Calculated properties

CaInAl2As [P3m1], zinc substitutional on aluminum (4-fold site), substitution level 1/12; PBE; lattice parameter along the a axis: 4.349 Å; c: 7.484 Å; mean dopant–neighbour distance over the 4 closest atoms: 2.708 Å; relative change in mean atomic volume: -0.231 %
GeSb2Te4 [R3m], nanosheet, N = 2 layers; LDA; energy of cleavage: 0.38 J/m2
B20 MnSi [P213], neutral silicon vacancy, Mn-rich limit, 32-atom supercell; r2SCAN; E_f: 1.44 eV
ThRh2Si2 (100) [I4/mmm], t_film = 4.1 Å; r2SCAN; workfunction: 4.41 eV
GeBiSbTe4, nanosheet; PBE; calculated widest band gap in the vicinity of the Fermi level: 0.390 eV; calculated gap between the highest occupied and lowest unoccupied levels: 0.390 eV
Ge4Te3Se, nanosheet; PBE; calculated widest band gap in the vicinity of the Fermi level: 0.875 eV; calculated gap between the highest occupied and lowest unoccupied levels: 0.875 eV
Sn3C2Ge (11-20) [P3m1], t_film = 7.6 Å; PBE (remark: doubtful: it includes the strain energy of another functional's geometry); surface energy σ: 0.71 J/m2
MgZn3O4 (010) [Cm], t_film = 6.5 Å; MACE-MPA-0+D3(BJ) (machine-learned potential); surface energy σ: 1.34 J/m2